With DFT-PBEsol, we obtain for cobalt metal (Fm-3m, #225) (shear plane (111), shear direction [1-10], remaining stresses zero) a net magnetisation per cell of 1 atoms at 0% shear deformation of 1.61 μB, a net magnetisation per cell of 1 atoms at 1.4% shear deformation of 1.61 μB, a net magnetisation per cell of 1 atoms at 3.5% shear deformation of 1.61 μB, a net magnetisation per cell of 1 atoms at 7% shear deformation of 1.62 μB, a net magnetisation per cell of 1 atoms at 10.5% shear deformation of 1.62 μB and a net magnetisation per cell of 1 atoms at 12.2% shear deformation of 1.63 μB.